DFT results

Formula & System & Functional & Remark & Gibbs energy change under standard-state conditions at 25 °C [kJ/mol] \\
\hline
aqueous conversion of [Ta(C2H4O2)(OH)3(H2O)] (octahedral, singlet, ligand bound by 2 alcohol O) to [Ta(C2H5O2)(OH)4(H2O)] (octahedral, singlet, ligand bound by 1 alcohol O, protonated at alcohol O) & balanced by liquid water; ligand, in any protonation state: ethylene glycol & ωB97M-V/SMD//B3LYP-D4 with 12 explicit outer waters and a learned potential's vibrations & not checked against measurements; unsure by about 10 kJ/mol & 10.0 \\
aqueous conversion of [Cr(OH)2(H2O)3] (square pyramidal, quintet) to [Cr(OH)2(H2O)2] (square planar, quintet) & atom balance closed with H2O(liq) & LC-ωPBE-D3(BJ)/SMD//B3LYP-D4 with no outer waters & not checked against measurements & -11.9 \\
aqueous conversion of [Fe(NH2OH)2(H2O)4]²⁺ (octahedral, quintet, ligand bound by 2 O on N, protonated at amine N ×2) to [Fe(NH2OH)2(H2O)3]²⁺ (trigonal bipyramidal, quintet, ligand bound by 2 O on N, protonated at amine N ×2) & balanced by liquid water; ligand, in any protonation state: hydroxylamine & r²SCAN-D4/SMD//B3LYP-D4 with no outer waters & not checked against measurements & 8.4 \\
the aqueous conversion of [FeF2(OH)(H2O)3] (distorted octahedral, sextet) to [FeF2(OH)(H2O)2] (trigonal bipyramidal, sextet) & balanced by liquid water & ωB97M-V/SMD//B3LYP-D4 with no outer waters & not checked against measurements & 0.8 \\
the aqueous conversion of [WO(C6H4O2)(C6H5O2)(OH)] (distorted octahedral, singlet, ligand bound by 3 phenolic O and 1 phenolic OH, protonated at coordinated phenolic O) to [WO(C6H4O2)(C6H5O2)(OH)(H2O)] (octahedral, singlet, ligand bound by 3 phenolic O, protonated at phenolic O) & balanced by liquid water; ligand, in any protonation state: catecholate & PBE0-D3(BJ)/SMD//B3LYP-D4 with no outer waters & not checked against measurements & 11.3 \\
aqueous conversion of [RuF5(H2O)]²⁻ (octahedral, doublet) to [RuF5]²⁻ (square pyramidal, quartet) & atom balance closed with H2O(liq) & LC-ωPBE-D3(BJ)/SMD//B3LYP-D4 with no outer waters & not checked against measurements & 31.5 \\
aqueous conversion of [Ce(NO3)(H2O)8]²⁺ (capped square antiprismatic, doublet, ligand bound by 1 O) to [Ce(NO3)(H2O)6]²⁺ (dodecahedral, doublet, ligand bound by 2 O) & balanced by liquid water; ligand, in any protonation state: nitrate & r²SCAN-D4/SMD//B3LYP-D4 with no outer waters & not checked against measurements; Ce's f orbital was held fixed, which can move it by several kJ/mol & -7.2 \\
aqueous conversion of [Cd(C2H3N3)(H2O)5]²⁺ (octahedral, singlet, ligand bound by 1 ring N, protonated at ring N) to [Cd(C2H3N3)(H2O)4]²⁺ (trigonal bipyramidal, singlet, ligand bound by 1 ring N, protonated at ring N) & balanced by liquid water; ligand, in any protonation state: 1,2,4-triazole & PBE0-D3(BJ)/SMD//B3LYP-D4 with no outer waters & not checked against measurements & 3.4 \\
aqueous conversion of [Cu(C4H4NO2)(H2O)4]⁺ (square pyramidal, doublet, ligand bound by 1 amide N) to [Cu(C4H4NO2)(H2O)5]⁺ (octahedral, doublet, ligand bound by 1 amide N) & balanced by liquid water; ligand, in any protonation state: succinimidate & r²SCAN-D4/SMD//B3LYP-D4 with no outer waters & not checked against measurements & 3.5 \\
aqueous conversion of [ZnF2(OH)(H2O)]⁻ (tetrahedral, singlet) to [ZnF2(OH)(H2O)3]⁻ (octahedral, singlet) & atom balance closed with H2O(liq) & ωB97M-V/SMD//B3LYP-D4 with 12 explicit outer waters and a learned potential's vibrations & not checked against measurements; unsure by about 10 kJ/mol & 8.0 \\
aqueous conversion of [Co(C6H4NO2)(H2O)4]⁺ (octahedral, quartet, ligand bound by 1 carboxyl O and 1 ring N) to [Co(C6H4NO2)(H2O)3]⁺ (trigonal bipyramidal, quartet, ligand bound by 1 carboxyl O and 1 ring N) & balanced by liquid water; ligand, in any protonation state: picolinate & r²SCAN-D4/SMD//B3LYP-D4 with no outer waters & not checked against measurements & 19.1 \\
aqueous conversion of [Pb(NO3)(OH)(H2O)3] (pentagonal pyramidal, singlet, ligand bound by 2 O) to [Pb(NO3)(OH)(H2O)2] (seesaw, singlet, ligand bound by 1 O) & balanced by liquid water; ligand, in any protonation state: nitrate & ωB97M-V/SMD//B3LYP-D4 with 12 explicit outer waters and a learned potential's vibrations & not checked against measurements; unsure by about 10 kJ/mol & 8.0 \\